{"formula": "Ru/Si-terminated CsCl-type RuSi(110) precovered with 12.3 H per nm², with RuO4 adsorbed", "case": "0.97 nm² cell", "xc": "rev-vdW-DF2", "remark": "the surface itself rearranges; the layer rearranges into a higher form than its reference, and a lower one may exist; an adsorbed state may be short-lived", "shortest bond from adsorbate Ru to surface Ru [Å]": 2.37, "shortest Ru–Si bond length between adsorbate and surface [Å]": 2.89, "shortest O–Si bond length between adsorbate and surface [Å]": 1.67, "shortest O–Ru bond length between adsorbate and surface [Å]": 2.26, "maximum Ru-O bond length within the adsorbate [Å]": 2.09}